DFT results

We ran rev-vdW-DF2//r²SCAN+rVV10 on HfCl$_{4}$ on dried a-SiO$_{2}$, free OH density 1.4 × 10¹⁴ cm⁻², with strained, exposed Si (adsorbed as the whole molecule, 0.69 per square nanometre) (remark: the same calculation in r2SCAN+rVV10 missed its lab check; one small patch, and a learned potential made the glass; the surface is metastable, as it has a lower form; at best metastable, as a reacted form is lower in r2SCAN+rVV10) and found that its adsorption energy (negative if bound) is -1.00 eV.
When an O atom (bonded to 1 Ga and 2 Zn; 2.69 Å from the defect) at interstitial H (charge +1; as a hydroxyl; nearest metals Zn at 2.5 Å, Ga at 2.7 Å, In at 2.8 Å, Zn at 2.9 Å and Zn at 3.0 Å) in low-density amorphous structure of InGaZnO$_{4}$ at 5.53 grams per cubic centimetre is calculated with DFT-r2SCAN (remark: not checked against measurements; a learned potential made the glass; without the cell's charged background, about 0.2 eV higher per unit of positive charge; with the core hole its sign may differ), the initial-state O 1s binding-energy shift (relative to its element's mean in the defect-free film) is -0.08 eV and the initial-state O 1s binding-energy shift (relative to the same atom without the defect) is 0.13 eV.
When the reaction SiHCl* → Si* + HCl(g) (elimination from an adsorbed fragment; the group's Cl leaves with one of its own H atoms) bridging the two atoms of one dimer (Ge and Ge) on otherwise clean silicon (001)-(2×1) surface whose top atomic layer is germanium (in-plane supercell area 2.36 nm²) is calculated with rev-vdW-DF2//r²SCAN+rVV10 (remark: not checked against measurements), the reaction energy (to the separated products) is 1.99 eV, the reaction energy (to the adsorbed products, before desorption) is 1.66 eV and the desorption energy of the gaseous product is 0.33 eV.
When the reaction HfCp(NMe2)3 → Hf(C5H5)(NMe2)2* + NMe2* (HfCp(NMe2)3 = (cyclopentadienyl)tris(dimethylamido)hafnium) at a full inhibitor layer of trimethylamine (bound by NMe3 → C3H8N* + ½ H2; 3.2 per nm²) on clean ruthenium (0001) surface (1.57 nm² supercell, gas pressure 10 Pa) is calculated with transition-state theory on optB88-vdW//r²SCAN+rVV10 (remark: not checked against measurements; a product has no bond to the surface, and might desorb; from a constrained structure, not a true saddle; other bonds change too; the inhibitors move aside, over an unknown barrier; the product can fall back, so it assumes a further step that takes 1 s; with estimated vibrations), the log10 of the net rate per site in s⁻¹, ignoring competing reactions (150 °C) is -28.0, the log10 of the net rate per site in s⁻¹, ignoring competing reactions (250 °C) is -26.6 and the log10 of the net rate per site in s⁻¹, ignoring competing reactions (350 °C) is -25.6.
When an O atom (bonded to C, and to Al of the surface) of intact adsorbed MeCHO on non-crystalline Al$_{2}$O$_{3}$ carrying 7.2 OH per nm² of surface (0.90 nm⁻² coverage) is calculated with r²SCAN ΔSCF on r²SCAN+rVV10 geometries (remark: one small patch, and a learned potential made the glass; the surface is metastable, as it has a lower form; at best metastable, as a reacted form is lower), the initial-state part of the O 1s shift (relative to the substrate's own line) is 2.46 eV.
When the isolated neutral Y–Sb diatomic system (lowest-energy electronic solution found, vs. two non-interacting atoms) is calculated with scalar-relativistic r²SCAN (remark: not checked against measurements), the interaction energy (2.2 Å apart) is -0.399 eV and the interaction energy (2.4 Å apart) is -1.979 eV.
When the reaction NH2* + triazole → C2H2N3* + NH3 (triazole = 1,2,4-triazole) on a-Si$_{3}$N$_{4}$ with an areal density of 4.3 per nm² for NH$_{2}$ and 4.3 per nm² for NH (1.16 nm² supercell, gas pressure 10 Pa) is calculated with transition-state theory on ωB97M-V//r²SCAN+rVV10 (remark: not checked against measurements; its edge-sharing tetrahedra may be unusually reactive; one patch of a glass that a learned potential made; the slab has a lower form), the Arrhenius activation energy of desorption of the gaseous product (250 °C) is 0.36 eV and the log10 of the rate constant of desorption of the gaseous product in s⁻¹ (250 °C) is 11.4.
When an isolated pair of neutral Al and Bi atoms (lowest electronic state found, relative to the separate atoms) is calculated with scalar-relativistic LDA (remark: not checked against measurements; lacks spin-orbit coupling, which matters here), the interaction energy (1 Å apart) is 133.6 eV, the interaction energy (1.1 Å apart) is 85.93 eV, the interaction energy (1.2 Å apart) is 56.22 eV, the interaction energy (1.3 Å apart) is 37.09 eV, the interaction energy (1.4 Å apart) is 24.39 eV and the interaction energy (1.5 Å apart) is 15.74 eV.
We ran DFT-PBEsol on the band of the rock of NH2 bonded to Al (2 modes per cell) at the reacting site before the step N-H* + SiMe3(NMe2) → N-SiMe3* + HNMe2 on AlN(10-10), with one NH2 on each top Al and one H on each top N (0.9 nm² cell) (remark: not checked against measurements; less sure, as it couples to atoms that were held) and found that its infrared intensity (per cell, field normal to the surface) is 0.9 km/mol.
When the isolated neutral Pd–Sn diatomic system (lowest-energy electronic solution found, vs. two non-interacting atoms) is calculated with scalar-relativistic r²SCAN (remark: not checked against measurements), the interaction energy (1.4 Å apart) is 43.42 eV, the interaction energy (1.5 Å apart) is 26.68 eV, the interaction energy (1.6 Å apart) is 15.74 eV, the interaction energy (1.8 Å apart) is 3.918 eV, the interaction energy (2 Å apart) is -0.837 eV and the interaction energy (2.2 Å apart) is -2.490 eV.
When In(CH$_{3}$)$_{3}$ + HCOOH → In(HCOO)(CH$_{3}$)$_{2}$ + CH$_{4}$ (gas-phase protonolysis) is calculated with PW6B95-D3(BJ)//ωB97X-D3(BJ) (remark: the same calculation in ωB97M-V missed its lab check on activation energies), the activation enthalpy at 298 K (from separated reactants, singlet path) is -23.4 kJ/mol.
When the reaction Zr(NMe2)* + F* + Ga(NMe2)3(g) → Zr(NMe2)2* + GaF(NMe2)2(g) at a top Zr atom (originally bonded to already come out onto the surface, 6.4 Å from its site, and has 6 F) on fluorinated monoclinic ZrO2(-111), with 18.0 F per nm² (in a rebuilt form of the surface, 1.33 nm² cell) is calculated with ωB97M-V//r²SCAN+rVV10 (remark: not checked against measurements; includes a rearrangement of the surface; the surface has many rebuilt forms, and lower ones may exist; the surface is metastable, as it has a lower form), the reaction energy of the ligand's uptake is 0.26 eV.
We ran optB88-vdW//r²SCAN+rVV10 on the reaction Mo(NMe2)4 → C8H23MoN4* + H* (by C-H scission; Mo(NMe2)4 = tetrakis(dimethylamido)molybdenum) at a full inhibitor layer of butanethiol (bound by BuSH → C4H9S* + ½ H2; 5.9 per nm²), less one molecule per cell, on clean molybdenum (110) surface (in-plane cell area 1.54 nm²) (remark: not checked against measurements; a product has no bond to the surface, and might desorb) and found that its reaction energy (from the separated reactants to the adsorbed products) is 0.50 eV.
When an unsupported (001) film with a thickness of 0.78 nm, made of tetragonal molybdenum disilicide (I4/mmm) (6 atomic layers, Si termination top and bottom, bulk-truncated d$_{12}$(Si–Mo) = 1.29 Å, ordered N adatoms (9.7 nm⁻²) on the top face only) is calculated with PBEsol on rescaled r²SCAN geometries (remark: this method missed its lab check on elements' work functions), the work function (mean of the top and bottom faces) is 4.58 eV.
When BuOH adsorbed on 4H-SiC(0001), with one OH on each top Si atom (adsorbed as the whole molecule, 1.02 per square nanometre) is calculated with r²SCAN+rVV10 (remark: an idealized termination), the net Bader charge on the adsorbate is 0.03 e and the vacuum level shift on adsorption is -0.18 eV.
We ran r²SCAN + spin-orbit coupling + Boltzmann transport with a constant relaxation time on NiAs-type lanthanum monoiodide (structure optimized with r2SCAN) (remark: the same calculation in r2SCAN missed its lab check on Hall coefficients for a constant mean free path; the structure isn't fully relaxed; without dispersion, so weakly bound layers or chains may lie too far apart; so anisotropic that a polycrystal's value can lie far from the mean) and found that its ordinary weak-field Hall coefficient at 295 K (negative if electron-like) (field along a) is -18.0 ×10⁻¹⁰ m³/C, its ordinary weak-field Hall coefficient at 295 K (negative if electron-like) (field along c) is -18.0 ×10⁻¹⁰ m³/C and its ordinary weak-field Hall coefficient at 295 K (negative if electron-like) (averaged over directions) is -18.0 ×10⁻¹⁰ m³/C.